| formula | system | functional | remark | (+1/0) charge transition level above the VBM of amorphous La2O3 [eV] |
|---|---|---|---|---|
| interstitial H near the interface of amorphous La2O3 on amorphous SiO2 | 3.0 Å into the amorphous La2O3 from interface 2, bonded to 1 La + 1 O at charge +1, bonded to 3 La at charge -1 | r2SCAN | one site in one model; one charge is only metastable; the H stays a proton, with its electrons on the stack's own atoms; not converged with the cell's size; its depth differs with its charge; the same calculation in HSE06 missed its lab check | 4.14 |